First-principles data

crystal, system, theory, remark, ionisation energy (mean of both faces) [eV], electron affinity (mean of both faces) [eV], calculated band gap (counting any surface states) [eV]
"freestanding ZrO2 membrane with (110) faces and 8 cation layers, derived from the monoclinic P21/c polymorph", "under +3% biaxial strain, clean surfaces", r2SCAN+rVV10, not checked against measurements; the k-mesh can miss a band edge, 6.19, 1.97, 4.22
a free-standing (100) film of 6 cation layers cut from antipolar orthorhombic (Pbca) HfO2, "indexed on a 10.0 × 5.2 × 5.0 Å cell, with 1 HF taken up on each face per 26 Å² cell", r2SCAN+rVV10, not checked against measurements; sensitive to the arrangement of H; the k-mesh can miss a band edge, 8.15, 3.38, 4.78
"freestanding Hf0.5Zr0.5O2 membrane with (-111) faces and 4 cation layers, derived from the monoclinic P21/c polymorph", "alternating Hf and Zr planes, bare surfaces", r2SCAN+rVV10, not checked against measurements; the k-mesh can miss a band edge, 6.83, 2.79, 4.04